DFT results

Within DD-r²SCAN, Mg_Si-P_Si in quartz (silica) (space group P3221) (net spin 1 μB at charge 0 and 0 μB at charge -1) is found to have an E(-1/0) - E_VBM of 4.05 eV and an E_CBM - E(-1/0) of 6.53 eV. Within HSE06, the Pb_Al defect in cubic Al8As7Sb (space group F-43m) (an ordered alloy, on the 16e site with 4 As neighbours at a mean 2.48 Å) (remark: spin-orbit coupling matters here, and is left out; a charge may not be stable; this method missed its lab check) is found to have an E(-1/0) - E_VBM of 1.63 eV and an E_CBM - E(-1/0) of 0.04 eV. Au on Si's site next to interstitial F in diamond cubic Si (space group Fd-3m) (in its lowest form at each charge) was studied in r2SCAN (remark: the spin is unsure), where its E(-1/0) - E_VBM equals 0.67 eV, its ∂(ε(0/-1) − E_VBM)/∂P equals -3 meV/GPa and its pressure coefficient of the (0/-1) transition level relative to the conduction band, as depth below the CBM equals -15 meV/GPa. Within HSE06, the in-layer B interstitial defect in free-standing ML 1T-HfS2 (remark: such values missed their lab check) is found to have an E(0/+1) - E_VBM of 1.84 eV, an E_CBM - E(0/+1) of 0.34 eV and an ε(+1/0) − E_vac of -5.22 eV. The Ti_i defect in cubic MgSe8Zn7 (space group F-43m) (an ordered alloy) was studied in DD-RSH-CAM (remark: a lower state may be missing; less sure for a partly filled d or f shell; a charge may not be stable; this method missed its lab check), where its E(+2/+3) - E_VBM equals 0.29 eV and its E_CBM - E(+2/+3) equals 2.91 eV. Sc_Al-Ti_Al in 2H-aluminum nitride (in its lowest form at each charge) was studied in r2SCAN (remark: its two charges lie on unlike sites or axes; not checked against measurements), where its E(-1/0) - E_VBM equals 4.14 eV, its ∂(ε(0/-1) − E_VBM)/∂P equals 11 meV/GPa and its pressure coefficient of the (0/-1) transition level relative to the conduction band, as depth below the CBM equals 31 meV/GPa. A vacancy of Hf next to a vacancy of O in monoclinic HfO2 (space group P21/c) (on the O site with 3 Hf neighbours at a mean 2.08 Å, net spin 1 μB at charge -1 and 0 μB at charge -2) was studied in DD-r²SCAN (remark: one charge is never the lowest (negative U)), where its E(-2/-1) - E_VBM equals 2.01 eV and its E_CBM - E(-2/-1) equals 4.57 eV. Within DD-RSH-CAM, the Rh_Ti defect in rhombohedral PZT 50/50 (Pb2ZrTiO6) (space group R3m) (remark: less sure for a partly filled d or f shell; the carriers may be the host's own; a charge may not be stable) is found to have an E(-2/-1) - E_VBM of 3.31 eV, an E_CBM - E(-2/-1) of 1.10 eV, an E(-3/-2) - E_VBM of 3.97 eV and an E_CBM - E(-3/-2) of 0.45 eV.